HSE06 gives Ge2As2Se5 (P-3m1) a calculated smallest valence-to-conduction band separation at the same k-point of 0.78 eV and a bandgap calculated with spin–orbit coupling (SOC) of 0.73 eV. r²SCAN predicts that a (100)-oriented ZrGa2 surface (Cmmm) has an E_vac − E_F of 3.9 eV.